First-principles data

Q: What does LDA on r2SCAN+rVV10 geometries give for a shorted capacitor of polar (Pca21) Hf0.5Zr0.5O2 (001) between Ta-ended TaN(111) electrodes (8 cation planes thick, ordered alloy, rock-salt TaN strained to fit the film, abrupt single-domain model, polarization counted from cubic fluorite, with 1/2 O added and 1/2 H added for each outermost cation at its top interface) (remark: not checked against measurements; an electrode reconstructed; a band edge may be pinned at the Fermi level)?
A: The difference between the polarities in the two interfaces' mean electron barrier (polarized up minus down) is 0.08 eV.